a-InGaZnO4 model prepared by cooling at 270 K/ps, Ga atom (bonded to 5 O; 3.85 Å from the defect) at an O vacancy holding one H (charge +1; as H on metal; the missing O was bonded to 2 In and 2 Ga; nearest metals Ga at 1.9 Å, In at 2.2 Å, Ga at 2.6 Å, In at 2.8 Å and In at 3.5 Å) by HSE06 on r²SCAN geometries (remark: such values missed their lab check; a learned potential made the glass) → gallium-71 quadrupolar coupling C_Q 21.0 MHz
amorphous In-Ga-Zn-O (In:Ga:Zn = 2:2:1), Ga atom (with a share of the trapped electrons; neighbours O at 1.87, 1.89 and 1.94 Å; nearest metal In at 2.65 Å; 4.68 Å from the defect) at interstitial H (charge -1; as a hydroxyl; nearest metals Ga at 2.3 Å, In at 2.5 Å, In at 2.7 Å, In at 2.9 Å and Zn at 3.2 Å) by LAK on r²SCAN geometries (remark: such values missed their lab check; a learned potential made the glass; metals trap two of the electrons, and in HSE06 such forms are almost never as stable as charge +1) → gallium-71 quadrupolar coupling C_Q -18.2 MHz, quadrupole asymmetry parameter η 0.69
amorphous In-Ga-Zn-O (In:Ga:Zn = 10:1:1), Ga atom (bonded to 4 O; 3.11 Å from the defect) at an O vacancy holding one H (charge +1; as H on metal; the missing O was bonded to 4 In; nearest metals In at 2.0 Å, In at 2.3 Å, In at 2.6 Å, In at 2.7 Å and Ga at 3.4 Å) by r2SCAN (remark: such values missed their lab check; a learned potential made the glass; the sign means little, as η is near 1) → gallium-71 quadrupolar coupling C_Q -10.0 MHz, quadrupole asymmetry parameter η 0.95
amorphous In-Ga-Zn-O (In:Ga:Zn = 1:3:2), Ga atom (bonded to 4 O; 2.54 Å from the defect) at interstitial H (charge -1; as a hydroxyl; nearest metals Zn at 2.2 Å, Ga at 2.5 Å, Ga at 2.7 Å, In at 2.8 Å and Ga at 3.0 Å) by r2SCAN (remark: such values missed their lab check; a learned potential made the glass; it may ionize in a larger cell; metals trap two of the electrons, and in HSE06 such forms are almost never as stable as charge +1; includes a lasting rearrangement of the glass) → gallium-71 quadrupolar coupling C_Q -17.2 MHz, quadrupole asymmetry parameter η 0.55
amorphous In-Ga-Zn-O (In:Ga:Zn = 1:2:1), Ga atom (bonded to 4 O at 1.81 to 1.92 Å), defect-free, quenched sample 1 by HSE06 on r²SCAN geometries (remark: such values missed their lab check; a learned potential made the glass; the sign means little, as η is near 1) → gallium-71 quadrupolar coupling C_Q 21.2 MHz
amorphous In-Ga-Zn-O (In:Ga:Zn = 3:2:1), Ga atom (bonded to 5 O at 1.85 to 2.24 Å), defect-free, quenched sample 2 by LAK on r²SCAN geometries (remark: such values missed their lab check; a learned potential made the glass) → gallium-71 quadrupolar coupling C_Q -13.6 MHz
amorphous In-Ga-Zn oxide (In:Ga:Zn = 1:1:4), Ga atom (bonded to 4 O at 1.78 to 1.92 Å), defect-free, quenched sample 3 by HSE06 on r²SCAN geometries (remark: such values missed their lab check; a learned potential made the glass) → gallium-71 quadrupolar coupling C_Q -24.2 MHz
amorphous Ga2O3, Ga atom (bonded to 4 O; 3.91 Å from the defect) at interstitial H (charge +1; as a hydroxyl; nearest metals Ga at 2.4 Å, Ga at 2.5 Å, Ga at 2.6 Å, Ga at 2.6 Å and Ga at 2.7 Å) by HSE06 on r²SCAN geometries (remark: such values missed their lab check; a learned potential made the glass) → gallium-71 quadrupolar coupling C_Q -5.4 MHz
amorphous oxide of Ga and Zn in the atomic ratio 5:1, Ga atom (bonded to 5 O; 3.53 Å from the defect) at an O vacancy holding one H (charge -1; as H on metal; the missing O was bonded to 3 Ga; nearest metals Ga at 1.3 Å, Ga at 2.0 Å, Ga at 2.4 Å, Ga at 3.0 Å and Ga at 3.5 Å) by LAK on r²SCAN geometries (remark: such values missed their lab check; a learned potential made the glass; metals trap two of the electrons, and in HSE06 such forms are almost never as stable as charge +1) → gallium-71 quadrupolar coupling C_Q 11.8 MHz
amorphous In-Ga oxide (In:Ga = 1:2), Ga atom (bonded to 4 O; to 5 O without the defect; 2.82 Å from the defect) at interstitial H (charge -1; as H on metal; nearest metals Ga at 1.5 Å, Ga at 2.2 Å, Ga at 2.8 Å, Ga at 3.1 Å and Ga at 3.7 Å) by HSE06 on r²SCAN geometries (remark: such values missed their lab check; a learned potential made the glass; usually not the lowest form at this charge; includes a lasting rearrangement of the glass; the sign means little, as η is near 1) → gallium-71 quadrupolar coupling C_Q 27.8 MHz
amorphous oxide of Ga and Zn in the atomic ratio 1:2, Ga atom (neighbours O at 1.92, 1.93, 1.95 and 1.97 Å; H at 1.68 Å; nearest metal Zn at 2.96 Å; 1.68 Å from the defect) at an O vacancy holding one H (charge +1; as H on metal; the missing O was bonded to 1 Ga and 3 Zn; nearest metals Ga at 1.8 Å, Zn at 1.9 Å, Zn at 2.4 Å, Zn at 3.0 Å and Zn at 3.2 Å) by r2SCAN (remark: such values missed their lab check; a learned potential made the glass) → gallium-71 quadrupolar coupling C_Q 16.0 MHz, quadrupole asymmetry parameter η 0.69
amorphous In-Ga-Zn-O (In:Ga:Zn = 4:2:3), Ga atom (bonded to 4 O; 2.90 Å from the defect) at an O vacancy (charge +2; the missing O was bonded to 1 In, 1 Ga and 2 Zn; nearest metals Zn at 2.3 Å, Zn at 2.3 Å, Ga at 2.9 Å, Ga at 3.2 Å and In at 3.7 Å) by r2SCAN (remark: such values missed their lab check; a learned potential made the glass; includes a lasting rearrangement of the glass) → gallium-71 quadrupolar coupling C_Q 11.9 MHz, quadrupole asymmetry parameter η 0.22
amorphous oxide of In and Ga in the atomic ratio 2:1, Ga atom (bonded to 4 O; 3.91 Å from the defect) at interstitial H (charge -1; as a hydroxyl; nearest metals Ga at 2.4 Å, In at 2.5 Å, Ga at 2.6 Å, In at 2.6 Å and In at 2.7 Å) by LAK on r²SCAN geometries (remark: such values missed their lab check; a learned potential made the glass; metals trap two of the electrons, and in HSE06 such forms are almost never as stable as charge +1) → gallium-71 quadrupolar coupling C_Q 14.0 MHz
amorphous oxide of Ga and Zn in the atomic ratio 2:1, Ga atom (bonded to 4 O; to 5 O without the defect; 2.99 Å from the defect) at an O vacancy holding two H (charge +2; as one H on metal and a hydroxyl; the missing O was bonded to 3 Ga; nearest metals Ga at 1.6 Å, Ga at 2.0 Å, Ga at 2.7 Å, Ga at 3.4 Å and Ga at 3.4 Å) by r2SCAN (remark: such values missed their lab check; a learned potential made the glass; includes a lasting rearrangement of the glass; the sign means little, as η is near 1) → gallium-71 quadrupolar coupling C_Q -15.9 MHz, quadrupole asymmetry parameter η 0.91
amorphous oxide of In and Ga in the atomic ratio 1:1, Ga atom (bonded to 4 O; 3.93 Å from the defect) at an O vacancy (charge +2; the missing O was bonded to 2 In and 1 Ga; nearest metals In at 2.2 Å, In at 2.2 Å, Ga at 2.3 Å, Ga at 3.5 Å and Ga at 3.5 Å) by r2SCAN (remark: such values missed their lab check; a learned potential made the glass; the sign means little, as η is near 1) → gallium-71 quadrupolar coupling C_Q 6.2 MHz, quadrupole asymmetry parameter η 0.97
amorphous In-Ga-Zn-O (In:Ga:Zn = 2:1:2), Ga atom (with a share of the trapped electrons; neighbours O at 1.91, 1.96 and 1.99 Å; nearest metal Ga at 2.54 Å; 1.62 Å from the defect) at an O vacancy (charge 0; the missing O was bonded to 1 In and 2 Ga; nearest metals Ga at 1.6 Å, Ga at 1.6 Å, In at 2.7 Å, Ga at 3.2 Å and Zn at 3.3 Å) by LAK on r²SCAN geometries (remark: such values missed their lab check; a learned potential made the glass) → gallium-71 quadrupolar coupling C_Q 21.8 MHz, quadrupole asymmetry parameter η 0.80